First-principles data

Calculations on the recoil ejection of H from the surface of silicon (100) (clean p(2×2) asymmetric-dimer starting surface, HBr uptake 5.1 nm⁻²) (1.18 nm² slab at 0 K, H launched along the outward normal from 1.07 Å below the top atom, 1 bond to substrate Si) with DFT-r2SCAN yield a hydrogen–silicon bond length to the surface before the kick of 1.48 Å and a Bader charge on the kicked H atom before the kick of -0.60 e.